Computed values

Formula	System	Method	Remark	ΔE_a,app (covered − clean), with gas-phase reference states [eV]
CH₃OH* dissociation into CH₂OH* + H* on the Rh(111) surface at an acac coverage of 1.3 nm⁻²	1.57 nm² cell, acac: acetylacetonate	optB88-vdW//rev-vdW-DF2	the same calculation in rev-vdW-DF2 missed its lab check on clean surfaces' barriers; the clean surface's cell may differ in width	-0.24
reaction Ir(MeCp)(cod)* → Ir(cod)* + (MeCp)* on Ir(211) precovered with 7.7 NH per nm²	1.82 nm² cell, cod: 1,5-cyclooctadiene	rev-vdW-DF2	this method missed its lab check on clean surfaces' barriers; it binds differently on the clean surface	3.81
reaction Sc(acac)3* → Sc(acac)2* + acac* on Al/Sc-terminated Al3Sc(111) precovered with 4.9 CH3 per nm²	2.03 nm² cell, acac: acetylacetonate	RPBE//rev-vdW-DF2	DFT didn't follow the whole path; it binds differently on the clean surface	2.72
reaction Al(CH3)3* → Al(CH3)2* + CH3* on Al-terminated RuAl(100) precovered with 2.5 Me-amd per nm²	1.61 nm² cell, Me-amd: N,N'-dimethylacetamidinate	r²SCAN+rVV10//rev-vdW-DF2	the same calculation in rev-vdW-DF2 missed its lab check on clean surfaces' barriers; the layer rearranges into a higher form than its reference, and a lower one may exist; the clean surface's cell may differ in width	0.43
the reaction MoO2(acac)2* → MoO(acac)2* + O* on Mo(110) precovered with 11.4 Si per nm²	1.75 nm² cell, acac: acetylacetonate	optB88-vdW//rev-vdW-DF2	the same calculation in rev-vdW-DF2 missed its lab check on clean surfaces' barriers; the surface itself rearranges; only an estimate, as no saddle converged; it binds differently on the clean surface	3.69
the reaction Co(CH2CHCH2)(CO)3* → Co(CH2CHCH)(CO)3* + H* on Si-terminated CoSi2(111) precovered with 6.1 CH2CHCH2 per nm²	1.49 nm² cell	RPBE//rev-vdW-DF2	the surface itself rearranges; it binds differently on the clean surface	2.79
reaction H2* → 2 H* on Si-terminated IrSi(011) (axes b < a < c) precovered with 15.3 Si per nm²	1.57 nm² cell	RPBE//rev-vdW-DF2	the layer is metastable; the clean surface was searched harder than the layer; the clean surface's value is doubtful	0.14
the reaction SiCl4* → SiCl3* + Cl* on Ni/Si-terminated NiSi(111) precovered with 1.3 iPr-amd per nm²	1.54 nm² cell, iPr-amd: N,N'-diisopropylacetamidinate	r²SCAN+rVV10//rev-vdW-DF2	the same calculation in rev-vdW-DF2 missed its lab check on clean surfaces' barriers; DFT didn't follow the whole path; the clean surface's cell may differ in width	-0.14
the reaction HI* → H* + I* on Ru(0001) precovered with 2.0 CH2CHCHCH2 per nm²	1.02 nm² cell	r²SCAN+rVV10//rev-vdW-DF2	the same calculation in rev-vdW-DF2 missed its lab check on clean surfaces' barriers; the clean surface's value is doubtful	0.21
WCl₆* → WCl₅* + Cl* on I-precovered, Si-terminated tetragonal WSi₂(112) (4.8 I/nm²)	1.24 nm² cell	r²SCAN+rVV10//rev-vdW-DF2	the same calculation in rev-vdW-DF2 missed its lab check on clean surfaces' barriers; the saddle has no imaginary mode on a rigid slab; the layer rearranges into a higher form than its reference, and a lower one may exist; it binds differently on the clean surface	2.43
the reaction Ti(N(CH3)2)3(Cp)* → Ti(CH3NCH2)(N(CH3)2)2(Cp)* + H* on Si-terminated C54-TiSi2(111) precovered with 4.4 I per nm²	1.82 nm² cell	r²SCAN+rVV10//rev-vdW-DF2	the same calculation in rev-vdW-DF2 missed its lab check on clean surfaces' barriers; it binds differently on the clean surface	0.38
reaction Al(CH3CH(CH2)CH3)3* → Al(CH3CH(CH2)CH3)2* + CH3CH(CH2)CH3* on Al/Ni-terminated NiAl(110) precovered with 1.2 iPr-dad per nm²	1.64 nm² cell, iPr-dad: 1,4-diisopropyl-1,4-diazabutadiene	r²SCAN+rVV10//rev-vdW-DF2	the same calculation in rev-vdW-DF2 missed its lab check on clean surfaces' barriers; it binds differently on the clean surface	0.50
the reaction SiH3N(CH3)2* → N(CH3)2* + SiH3* on Si-terminated PtSi(011) (axes b < a < c) precovered with 5.1 F per nm²	1.58 nm² cell	RPBE//rev-vdW-DF2	the surface itself rearranges; the layer rearranges into a higher form than its reference, and a lower one may exist; it binds differently on the clean surface	1.39
the reaction SiH4* → SiH3* + H* on Si-terminated TaSi2(10-12) precovered with 19.6 F per nm²	1.53 nm² cell	optB88-vdW//rev-vdW-DF2	the same calculation in rev-vdW-DF2 missed its lab check on clean surfaces' barriers; the layer has a lower arrangement that the search missed; the surface itself rearranges; may include a further rebuilding of the surface; only an estimate, as no saddle converged; a reactant or product has no intact minimum; it binds differently on the clean surface	2.75
the reaction Co(iPr-amd)2* + H* → Co(iPr-amd)* + HiPr-amd* on Co/Si-terminated CoSi(100) precovered with 10.2 H per nm²	1.56 nm² cell, HiPr-amd: N,N'-diisopropylacetamidine, iPr-amd: N,N'-diisopropylacetamidinate	rev-vdW-DF2	this method missed its lab check on clean surfaces' barriers; the barrier may be far too high, as the path may not begin at the reactant's lowest pose; close to its periodic image, so may depend on the cell's size; the clean surface was searched harder than the layer; the clean surface's cell may differ in width; it binds differently on the clean surface	2.53
cleavage of TaI₅* into TaI₄* + I* on an Al₃Ta(110) slab terminated by Al and pre-covered by 7.2 CH₃ per nm²	1.4 nm² cell	optB88-vdW//rev-vdW-DF2	the same calculation in rev-vdW-DF2 missed its lab check on clean surfaces' barriers; the layer has a lower arrangement that the search missed; the layer rearranges into a higher form than its reference, and a lower one may exist; only an estimate, as no saddle converged; it binds differently on the clean surface	1.99